First-principles data

Task: estimate the LAK result for Ti<sub>4</sub>Pt<sub>4</sub>SnSi<sub>3</sub> (P-43m) (remark: doubtful: it includes the strain energy of another functional's geometry).
Answer: mixing energy relative to TiPtSn and TiPtSi in the F-43m structure 28.15 meV atom⁻¹

Q: What does DFT-LDA give for Ti4Pt4Sn3Si (P-43m)?
A: The mixing energy relative to TiPtSn and TiPtSi in the F-43m structure is 11.04 meV atom⁻¹ and the m<sub>h</sub>* (harmonic average over directions) is 0.759 m₀.